Calculated properties

* breakup of the free negative ion ZrHF₃⁻ into ZrF₃⁻ and H fragments: ωB97M-V//ωB97X-D3(BJ) (remark: not checked against measurements) D(0 K) 2.68 eV
* CoCp2 adsorbed on bare α-Al2O3(0001), molecular adsorption, coverage 0.73 nm⁻²: ωB97M-V//r2SCAN+rVV10 (remark: not checked against measurements; partly dissociated, with a bond stretched by over 18%; a dense layer's value rather than a lone molecule's) binding energy to the surface (negative if bound) -1.68 eV